{"compound": "wurtzite AlN", "system": "complex formed by a nitrogen-site vacancy and substitutional scandium on the aluminum site, charge 0, spin 1/2, about Cs symmetry, nucleus: Al with 3 N at 1.88 to 1.90 Å, 2.93 Å from the atom with the most spin", "method": "PBEsol on HSE06 geometries", "e²qQ/h of ²⁷Al [MHz]": 10.2, "atomic spin population (Voronoi partitioning) [electrons]": 0.052}
{"compound": "corundum (Al2O3)", "system": "complex formed by substitutional zinc on the aluminum site and substitutional nitrogen on the oxygen site, charge -1, spin 1/2, about C1 symmetry, nucleus: Al with 1 N at 1.86 Å and 5 O at 1.86 to 2.01 Å, 1.86 Å from the atom with the most spin", "method": "DFT-HSE06", "e²qQ/h of ²⁷Al [MHz]": -9.17, "EFG asymmetry parameter η": 0.28, "atomic spin population (Voronoi partitioning) [electrons]": 0.000, "s-projected spin magnetization within the atom's PAW sphere [electrons]": -0.004, "atomic p spin population ρ_p (PAW sphere) [electrons]": -0.004, "atomic d spin population ρ_d (PAW sphere) [electrons]": 0.002}